- Ir(CH2CHCHCH2)* → Ir* + CH2CHCHCH2* on the Ir(100) surface: harmonic transition-state theory on optB88-vdW//rev-vdW-DF2 (remark: the same calculation in rev-vdW-DF2 missed its lab check on barriers) log10 of the forward rate constant in s⁻¹ at 200 °C 2.9, log10 of the forward rate constant in s⁻¹ at 300 °C 4.6, log10 of the forward rate constant in s⁻¹ at 400 °C 5.9, log10 of the site-normalized backward rate constant in s⁻¹ at unit coverages, 300 °C 3.9
- reaction of adsorbed MoBr4 with adsorbed Si to give adsorbed MoBr3 and adsorbed SiBr on Mo(110) pre-covered with 10.7 Si atoms per nm², 1.12 nm² cell: harmonic transition-state theory on optB88-vdW//rev-vdW-DF2 (remark: the same calculation in rev-vdW-DF2 missed its lab check on clean surfaces' barriers; an adsorbed state may be short-lived; may be too fast, as any rise to the separated fragments isn't counted) log10 of the forward rate constant in site⁻¹ s⁻¹ at 200 °C and unit coverages 8.3, log10 of the forward rate constant in site⁻¹ s⁻¹ at 300 °C and unit coverages 9.0, log10 of the forward rate constant in site⁻¹ s⁻¹ at 400 °C and unit coverages 9.4
- the reaction Al(N(CH3)2)2(acac)* → Al(N(CH3)2)2* + acac* on Al-terminated NiAl(100), acac: acetylacetonate: harmonic transition-state theory on r2SCAN+rVV10//rev-vdW-DF2 (remark: the same calculation in rev-vdW-DF2 missed its lab check on barriers; DFT didn't follow the whole path) log10 of the forward rate constant in s⁻¹ at 200 °C -0.5, log10 of the forward rate constant in s⁻¹ at 300 °C 1.9, log10 of the forward rate constant in s⁻¹ at 400 °C 3.7, log10 of the site-normalized backward rate constant in s⁻¹ at unit coverages, 300 °C 2.5, log10 of the fraction of gas-phase collisions with the surface that lead to reaction at 300 °C 0.0
- the reaction Ru(C2H5)Cp(CO)2* + O* → Ru(cyclo[CCHCHCHCH])(C2H5)(CO)2* + OH* on Ru(0001) precovered with 7.5 O per nm², 1.59 nm² cell: harmonic transition-state theory on r2SCAN+rVV10//rev-vdW-DF2 (remark: the same calculation in rev-vdW-DF2 missed its lab check on clean surfaces' barriers; an adsorbed state may be short-lived; may be too fast, as any rise to the separated fragments isn't counted) log10 of the forward rate constant in site⁻¹ s⁻¹ at 200 °C and unit coverages 4.9, log10 of the forward rate constant in site⁻¹ s⁻¹ at 300 °C and unit coverages 6.2, log10 of the forward rate constant in site⁻¹ s⁻¹ at 400 °C and unit coverages 7.2
- reaction Rh(hfac)(CO)2* → Rh(CO)2* + hfac* on Rh(211) precovered with 5.6 Al per nm², 1.78 nm² cell, hfac: hexafluoroacetylacetonate: harmonic transition-state theory on rev-vdW-DF2 (remark: this method missed its lab check on clean surfaces' barriers; it may split as it lands; may be too fast, as any rise to the separated fragments isn't counted; DFT didn't follow the whole path) log10 of the forward rate constant in s⁻¹ at 200 °C -7.3, log10 of the forward rate constant in s⁻¹ at 300 °C -3.7, log10 of the forward rate constant in s⁻¹ at 400 °C -1.1